As measured, unstrained LaS (NaCl type, Fm-3m) has a resistivity of 30 μΩ cm. DFT (r2SCAN) gives rock-salt lanthanum monosulfide ((001) plane strained biaxially by +1%) a resistivity ρ at 300 K of 18.8 μΩ cm.
DFT (PBEsol) predicts that Ta3Si (Pm-3n, #223) (fixed V3Si cell) has a resistivity ρ at 300 K of 21.2 μΩ cm.
DFT (r2SCAN) predicts that ordered W0.25Mo0.75 (P4/mmm, #123) has a resistivity ρ at 300 K of 6.4 μΩ cm.
In experiments on VB2 (AlB2 type, P6/mmm) at ambient pressure, the resistivity is 23 μΩ cm. DFT (r2SCAN) predicts that AlB2-type vanadium diboride (at p = 5 GPa) has a resistivity ρ at 300 K of 7.5 μΩ cm.
Experiment gives Li (Im-3m) a resistivity of 8.55 μΩ cm (DC). DFT (r2SCAN) predicts that Li (Im-3m) (started as I-43d) has a resistivity ρ at 300 K of 9.9 μΩ cm.
Measurements on Ag (Fm-3m) at ambient pressure find a resistivity of 1.61 μΩ cm (bulk). DFT (r2SCAN) gives hcp silver (P63/mmc, #194) (at p = 4.5 GPa) a resistivity ρ at 300 K of 1.7 μΩ cm.
DFT (PBEsol) predicts that B2 ZrRu (ε_biax = +3% in the (001) plane, all other strains zero) has a resistivity ρ at 300 K of 8.3 μΩ cm.
DFT (PBEsol) predicts that hexagonal nickel(II) sulfide (-2.4% strain along [1-100], no Poisson relaxation) has a resistivity ρ at 300 K of 37.8 μΩ cm.
In the lab, unstrained TaC (fcc, Fm-3m) shows a resistivity of 30 μΩ cm (293 K). DFT (PBEsol) gives rock-salt TaC (Fm-3m) (+1% biaxial strain in the (001) plane, other dimensions held) a resistivity ρ at 300 K of 17.0 μΩ cm.
DFT (r2SCAN) gives TaVN (P3m1, #156) a resistivity ρ at 300 K of 18.2 μΩ cm.
DFT (PBEsol) predicts that stumpflite (PtSb) has a resistivity ρ at 300 K of 17.0 μΩ cm.
In experiments on Au3Cu (Pm-3m), the resistivity is 3.7 μΩ cm (298 K, ordered, phonon part only). DFT (PBEsol) gives L12-ordered Au3Cu a resistivity ρ at 300 K of 4.8 μΩ cm.